| Formula | System | Method | Remark | avg. Zr polar shift ∥ a [angstrom] | Average Zr polar off-centering along b [angstrom] | Mean Zr polar displacement ⟨uc⟩ [angstrom] | Ionic polarisation using formal charges [μC/cm2] |
|---|---|---|---|---|---|---|---|
| Ruddlesden-Popper form of Ca₃Zr₂O₇ | (001) film at -2% biaxial strain, space group Cmc21, the ideal Ruddlesden-Popper cell's axes a ≤ b | r²SCAN+rVV10 | not checked against measurements | 0.032 | 0.032 | 0.000 | 12.3 |